DFT results

Q: What does DFT (PBEsol) give for P at the Σ11 (332)[1-10] symmetric tilt grain boundary in fcc Cu (one solute atom per 1.20 nm²) (remark: the same calculation in r2SCAN missed its lab check)?
A: The solute binding energy at the most stable site relative to a substitutional site in bulk Cu, negative if bound is -0.54 eV.